Computed values

According to r²SCAN+D3(BJ), a neutral Sr vacancy in Sr2ScSbO6 (I4/m) (30-atom cell, from the pure elements) has an E_f of 10.37 eV. According to rVV10, a substitutional Li impurity at the Pt site (LiPt) in 1T-platinum diselenide (1 in every 9 substituted) has an electronic DOS in a window of about ±0.4 eV centered on the Fermi energy of 0.344 states/eV per atom. According to r²SCAN+D3(BJ), a neutral Cu-on-Ga antisite (8-fold site) in MgCu5Ga2 (P4/mmm) (32-atom cell) has an electronic DOS in a window of about ±0.4 eV centered on the Fermi energy of 0.265 states/eV per atom. At the MVS level, a sheet of NaTaOCl4 (C2/m) (1 layer) (remark: doubtful) shows an electron effective mass of 1.07 m_0.